DD-RSH-CAM predicts that MgZnSe2 (space group P3m1) has a calculated minimum direct energy gap of 3.305 eV.
rev-vdW-DF2 gives MoSi2-type Ti2Pd (under uniaxial strain of -2.25% in the [100] direction) a softest optical mode frequency at q = 0 (negative if unstable) of 155.7 cm⁻¹.
mBEEF gives rock-salt SrSe (space group Fm-3m) (-3.6% biaxial strain in the (001) plane) a strain energy per atom of 32.76 meV atom⁻¹ and a half-trace of the in-plane stress tensor (compression negative) of -4.895 GPa.
r²SCAN+SOC gives Sc4Au3In (space group R-3m) (+2% biaxial strain in the (10-10) plane, other dimensions held) an average DOS within approximately ±0.2 eV of the Fermi level of 0.683 states/eV per atom, a strain energy per atom of 10.96 meV atom⁻¹ and a half-trace of the in-plane stress tensor (compression negative) of 4.143 GPa.
DFT (PBEsol) gives Ag3Al5 (space group Amm2) an E_form of -0.05 eV atom⁻¹.
DFT (PBEsol) predicts that MgSc2ZrN4 (space group I-42m) has an E_form of -1.49 eV atom⁻¹.
r²SCAN+D3(BJ)-ATM predicts that La2LuScO6 (space group P-6m2) has an E_form of -3.47 eV atom⁻¹.
AM05 predicts that ordered Hf0.5Ti0.5Fe5 (space group C2/m) (remark: doubtful) has an average DOS within approximately ±0.4 eV of the Fermi level of 0.812 states/eV per atom, a spin polarization ratio near the Fermi energy of -17.37 % and a maximum local spin moment of 2.302 μ_B.